First-principles data

amorphous ternary oxide containing indium and zinc in a mole ratio of 1 to 5, O atom (bonded to 3 In; 2.28 Å from the defect) at interstitial H (charge -1; as H on metal; nearest metals Zn at 1.7 Å, Zn at 1.7 Å, In at 2.7 Å, In at 3.0 Å and Zn at 3.0 Å)
functional: HSE06 on r2SCAN geometries
remark: such values missed their lab check; a learned potential made the glass; usually not the lowest form at this charge
quadrupole coupling C_Q of ¹⁷O: 4.60 MHz

a-Al$_{2}$O$_{3}$ (7.2 OH/nm²), Cl atom (bonded to Si; Cl-Si 2.36 Å; one of 2 alike) of intact adsorbed SiMeCl3, areal coverage of 0.90 per square nanometer
functional: r2SCAN+rVV10
remark: one small patch, and a learned potential made the glass; the surface is metastable, as it has a lower form; at best metastable, as a reacted form is lower; a bond of the surface opens
height above the adsorbate-free surface's top heavy atom: 0.4 Å

Si(001)-(2×1):H at an in-plane strain of −1.5%, reaction Si3H8(g) + H* → SiH3* + Si2H6(g) (exchange with a surface group; the molecule's Si atom gives one of its own H atoms to the leaving group, and takes the surface's) at a surface Si atom, 2.29 nm² slab cell
functional: r2SCAN+rVV10
lower bound on the transition state's imaginary frequency: 46 cm-1

reaction Al(CH3)2Cl* → Al(CH3)2* + Cl* on Al-terminated γ-TiAl(110) precovered with 8.8 Cl per nm², simulation cell of 1.37 nm² in the surface plane
functional: rev-vdW-DF2
remark: this method missed its lab check on clean surfaces' barriers; the surface itself rearranges; the layer rearranges into a lower form than its reference; an adsorbed state may be short-lived; the barrier may be far too high, as the path may not begin at the reactant's lowest pose; counts from the reactant's rearranged layer; the search may have missed a lower arrangement of the layer; may include a further rebuilding of the surface; the layer is metastable; getting through the layer probably has a higher barrier
activation barrier from the adsorbed reactant: 1.13 eV

a-HfO$_{2}$ (6.7 OH/nm²), diethyl sulfide adsorbed, lateral cell area: 1.19 nm²
functional: r2SCAN+rVV10
remark: not checked against measurements; one patch of a glass that a learned potential made
molecular adsorption energy (negative if bound): -1.21 eV

non-polar orthorhombic (Pbcn) Hf0.75Zr0.25O2, stress-free, one quasi-random Hf24Zr8O64 cell
functional: r²SCAN
computed band gap: 5.16 eV

amorphous ternary oxide containing indium and gallium in a mole ratio of 1 to 1, O atom (bonded to 2 In and 1 Ga; 3.32 Å from the defect) at interstitial H (charge -1; as a hydroxyl; nearest metals Ga at 2.4 Å, Ga at 2.5 Å, Ga at 2.5 Å, Ga at 2.8 Å and In at 2.9 Å)
functional: LAK on r2SCAN geometries
remark: such values missed their lab check; a learned potential made the glass; it may ionize in a larger cell; metals trap two of the electrons, and in HSE06 such forms are almost never as stable as charge +1; includes a lasting rearrangement of the glass
quadrupole coupling C_Q of ¹⁷O: 4.30 MHz

InGaZnO$_{4}$ (amorphous), In atom (bonded to 5 O; to 6 O without the defect; 2.27 Å from the defect) at an O vacancy (charge 0; the missing O was bonded to 3 In and 1 Zn; nearest metals Zn at 1.6 Å, In at 2.0 Å, In at 2.3 Å, In at 2.5 Å and Zn at 3.0 Å)
functional: r²SCAN
remark: not checked against measurements; a learned potential made the glass; with the core hole its sign may differ
initial-state In 1s binding-energy shift (relative to its element's mean in the defect-free film): 0.39 eV
initial-state In 1s binding-energy shift (relative to the same atom without the defect): 0.43 eV

a-SiO$_{2}$ (4.1 OH/nm²), reaction O-H* + Ru(C6H6)(chd) → O-Ru(C6H6)(chd·H)* (Ru(C6H6)(chd) = (benzene)(1,3-cyclohexadiene)ruthenium) at a full inhibitor layer of bis(dimethylamino)dimethylsilane (bound by SiMe2(NMe2)2 + H* → SiC4H12N* + C2H7N; 2.1 per nm²), less one molecule per cell,, surface cell area 1.45 nm², p = 10 Pa
functional: transition-state theory on r2SCAN+rVV10
remark: not checked against measurements; from a constrained structure, not a true saddle; one patch of a glass that a learned potential made; the product can fall back, so it assumes a further step that takes 1 s; the reference layer relaxed to a lower form; the slab has a lower form; with estimated vibrations
log10 of the net rate per site in s⁻¹, ignoring competing reactions (150 °C): -15.1
log10 of the net rate per site in s⁻¹, ignoring competing reactions (250 °C): -13.1
log10 of the net rate per site in s⁻¹, ignoring competing reactions (350 °C): -13.3

β-Si$_{3}$N$_{4}$ (space group P6$_{3}$/m), N-site P, 6h N site, charge +1, 1 unpaired electron
functional: PBEsol
remark: its small supercell probably lowers the symmetry; rough, as an atom is too loosely held to be harmonic
on-site force constant of P (softest direction): 1.6 eV/Å²
on-site force constant of P (intermediate direction): 27.1 eV/Å²
on-site force constant of P (stiffest direction): 31.4 eV/Å²

gas-phase reaction AlH3(NMe3) + H2O → AlH2(OH)(NMe3) + H2
functional: r2SCAN-D4//PBE0-D3(BJ)
remark: not checked against measurements; the barrier from the reactants' complex may be much higher
activation enthalpy at 298 K (one step, from separated reactants): 11.9 kJ/mol

a vacancy of W beside an adatom of H in free-standing monolayer 2H-WS2
functional: dielectric-dependent range-separated hybrid r2SCAN
remark: such values missed their lab check
transition level above valence band (-1/-2): 2.66 eV
transition level below conduction band (-1/-2): 0.27 eV
transition level relative to the vacuum level (-1/-2): -3.77 eV

periclase (MgO), O-site P, charge +2, spin 1/2, about C2 symmetry, nucleus: O with 6 Mg at 2.08 to 2.14 Å, 3.22 Å from the atom with the most spin, mean of 2 alike
functional: HSE06
remark: this charge is never the stable one
net p spin on the atom (in its PAW sphere): 0.015 electrons

the gas-phase dissociative electron attachment e⁻ + HfCpF2 → HfCpF⁻ + F
functional: ωB97M-V//ωB97X-D3(BJ)
remark: not checked against measurements
thermochemical threshold energy at 0 K: 6.16 eV

GaAs (space group F$\bar{4}$3m), Y on Ga's site at the intrinsic stacking fault on (111), defect charge of 0
functional: PBEsol on rescaled r2SCAN geometries (VASP)
remark: not checked against measurements
segregation energy (on the site nearest the fault plane, negative if bound): -0.189 eV

gas-phase reaction Ni(CO)3(NH3) → Ni(CO)3 + NH3
functional: ωB97M-V//PBE0-D3(BJ)
remark: this method missed its lab check
bond dissociation enthalpy at 298 K: 53.3 kJ/mol
Gibbs energy of reaction at 298 K and 1 bar: 13 kJ/mol
Gibbs energy of reaction at 500 K and 1 bar: -16 kJ/mol
Gibbs energy of reaction at 700 K and 1 bar: -44 kJ/mol

gaseous ZnH(NHtBu)⁺, doublet, cation of: (tert-butylamido)hydridozinc
functional: ωB97X-D3(BJ)
Zn-H distance (center to ligand): 1.508 Å
Zn-N distance: 1.944 Å
H-Zn-N angle: 180 degrees

bare W(110), reaction HfCpCl3 → Hf(C5H5)Cl2* + Cl* (HfCpCl3 = trichloro(cyclopentadienyl)hafnium) at a full inhibitor layer of bis(dimethylamino)dimethylsilane (bound by SiMe2(NMe2)2 → SiC4H12N* + C2H6N*; 1.3 per nm²), less one molecule per cell,, 1.48 nm² cell
functional: r2SCAN+rVV10
remark: not checked against measurements
reaction energy (from the separated reactants to the adsorbed products): -2.84 eV

surface reaction H$_{2}$O* + Cl* ⟶ HCl* + OH* on the Co(0001) slab
functional: rev-vdW-DF2
remark: not checked against measurements
reaction energy (each species adsorbed separately): 1.15 eV

Pt$_{5}$Ti$_{3}$ (space group Ibam), relaxed using the r2SCAN functional, a the shortest axis and b the longest
functional: HSE06
ballistic conductance per area (across the (111) plane): 0.379 ×10¹⁵ S/m²

H at a Σ = 5 (001) twist boundary in bcc Mo, area per solute atom of 0.99 nm²
functional: RPBE
remark: only its sign in r2SCAN was checked against measurements
Rice-Wang change in the work of separation per solute atom (negative if embrittling) (solute at its most stable site on either fracture surface): -0.49 eV

β-Ga$_{2}$O$_{3}$, Ga-site Cr, charge 0, spin 3/2, on the Ga site with 6 O at a mean 2.00 Å, about Cs symmetry, nucleus: Cr with 6 O at 1.96 to 2.04 Å, part of the defect and with the most spin
functional: HSE06
remark: transition-metal guests' couplings missed their lab check; the orbital term is left out, and may be large
isotropic ⁵³Cr hyperfine coupling a: 30.2 MHz
axial ⁵³Cr hyperfine coupling b (A∥ = a + 2b): -0.86 MHz

aqueous cleavage of the Si-H bond of Si(OH)-H on an edge of a ten-atom cage cut from silicon and capped with H, as on a (100) face (a cluster model of silicon) by HF2⁻, 3 added explicit waters, c(etchant) = 1 mol/L, along the associative path
functional: ωB97M-V/C-PCM//B3LYP-D4
remark: this method missed its lab check; the change with temperature is unreliable
log10 of the Eyring rate per bond in s⁻¹ (80 °C, 1 mol/L of etchant): -1.5

gaseous SiOFBr, name: bromofluorooxosilicon
functional: r2SCAN-D4//ωB97X-D3(BJ)
adiabatic ionization energy: 10.75 eV